Computed values

[EAM (force field)] Zr8Co3Cu [C222, #21], +1% biaxial strain in the (010) plane: average volume per atom = 18.3 Å³ per atom
[DFT-LDA] AgAs2BiSe6, 2D sheet, on the lattice of AgP2BiSe6: average electron effective mass = 0.10 m₀
[hybrid DFT (HSE06)] Hf2Sn [I4/mmm, #139], +3% biaxial strain in the (001) plane: average volume per atom = 22.6 Å³ per atom
[MACE-MPA-0 (machine-learned potential)] Pb7Se3Te4 [R3m, #160]: shear modulus (VRH average) = 21.16 GPa, Young's modulus (Voigt–Reuss–Hill average) = 54.06 GPa, elastic stiffness constant C11 = 67.06 GPa, elastic stiffness constant C12 = 23.22 GPa, elastic stiffness constant C13 = 31.16 GPa, elastic stiffness constant C33 = 58.86 GPa
[hybrid DFT (HSE06)] NbVNi6 [P-6m2, #187]: calculated band-gap energy = 0.00 eV
[DFT (PBEsol)] Mn3Sn2Se2 [R-3m, #166], spins ferromagnetic: magnetic moment = 0.75 Bohr magnetons per atom
[GAM] NbFeBC [P4/nmm, #129] (remark: doubtful): MCA energy (positive for easy-axis anisotropy) = 0.077 meV per atom, MAE density (easy axis if positive) = 1.271 MJ/m³, M_orb for the most magnetic atomic species = 0.044 μ_B
[DFT (PBEsol)] alpha-cristobalite GeO2, -1.6% uniaxial strain along [110]: strain energy = 0.347 meV per atom, uniaxial stress (tension positive) = -0.466 GPa
[DFT (r2SCAN)] Ga4Al3P3Sb4 [R3m, #160], +1.6% biaxial strain in the (0001) plane: average volume per atom = 25.9 Å³ per atom
[EV93] Au2CdSiSeTe3 [P1] (remark: doubtful): directionally averaged hole effective mass (harmonic mean) = 0.831 m₀
[SevenNet-l3i5 (machine-learned potential)] LaFe2CoC [P4/mmm, #123]: average volume per atom = 12.6 Å³ per atom
[r2SCAN+D3(BJ)] HfZr2Se6 [P-31c, #163]: directionally averaged hole effective mass (harmonic mean) = 0.539 m₀, energy measured from that of the P-31m ordering with an unlike-pair fraction of 67% = -0.016 meV per atom
[DFT (r2SCAN)] TiMnCoPt [Pmmm] (remark: doubtful: it relaxed to a cell whose proportions differ from the given one's by over 8%): M_orb for the most magnetic atomic species = 0.017 μ_B, Poisson's ratio from the Hill-averaged bulk and shear moduli = 0.319, polycrystalline longitudinal sound velocity = 4.838 km s⁻¹, speed of sound (shear waves, polycrystal) = 2.494 km s⁻¹, θD^el = 345.8 K
[DFT (r2SCAN)] CaLaPt2Ni6B2 [P6/mmm, #191], +2% biaxial strain in the (0001) plane: DOS near EF (about ±0.4 eV) = 0.454 states/eV per atom, strain energy = 10.05 meV per atom, mean in-plane stress (negative in compression) = 5.791 GPa
[MACE-MPA-0 (machine-learned potential)] Be2Hg2ZnTe5 [I-4m2, #119]: average volume per atom = 29.3 Å³ per atom
[rev-vdW-DF2] Ti2SnSe6 [P-31m, #162]: average volume per atom = 23.2 Å³ per atom
[r2SCAN+rVV10] Pb2Se3 [R-3c, #167]: average volume per atom = 30.4 Å³ per atom
[DFT-LDA] TiSn3SSe7 [P3m1, #156]: heat of formation = -0.54 eV per atom
[PET-MAD-S 1.6 (machine-learned potential)] Pb3Sn2SeTe4 [Imm2]: frequency of the lowest Γ-point optical mode (negative values denote imaginary frequencies) = -40.84 cm⁻¹
[DFT (PBEsol)] Fe5Al3 [Cmmm, #65], -1.5% uniaxial strain along [001]: average volume per atom = 11.0 Å³ per atom
[PET-OMat-S (machine-learned potential)] TaMnPd6 [P4/mmm, #123]: average volume per atom = 15.4 Å³ per atom
[r2SCAN+D3(BJ)+SOC] Cd2Al3 [P-3m1, #164]: heat of formation = 0.36 eV per atom
[BEEF-vdW] Ni4AuIn [C2/m], at 5 GPa: DOS near EF (about ±0.2 eV) = 1.268 states/eV per atom
[DFT (r2SCAN)] ordered BeS0.5Te0.5 [Pmc21, #26]: heat of formation = -0.76 eV per atom